First-principles data

[AMSET without the carriers' screening of phonons (r2SCAN's bands fitted to HSE06's, with spin-orbit coupling)] Ag2MgSiSe3S [Cm]: mobility of electrons at 600 K by AMSET = 87 cm²/(V s), peak power factor with electrons at 600 K by AMSET = 4.3 μW/(cm K²), Seebeck coefficient with 10¹⁹ electrons per cm³ at 600 K by AMSET = -194 μV/K, peak figure of merit with electrons at 600 K for an assumed lattice = 0.22, mobility of electrons at 600 K by AMSET along the second-best axis = 86 cm²/(V s), rate at which polar phonons scatter electrons in the pure crystal at 600 K = 86.5 per ps
[r2SCAN+U] Mn3Ni2O8 [Pmn21]: volume = 10.0 Å³ per atom